First-principles data

bowieite (Rh₂S₃); the RPA on formation and cohesion (on r2SCAN's orbitals); RPA-calculated E_form -0.55 eV per atom; atomisation energy per atom within the random phase approximation (RPA) 4.45 eV per atom [measured: formation enthalpy = -243 kJ/mol, or -0.504 eV/atom (orthorhombic, 298 K), cohesive energy = 4.61 eV per atom]
brownmillerite Sr₂In₂O₅(010) surface; r2SCAN meta-GGA; IP 5.71 eV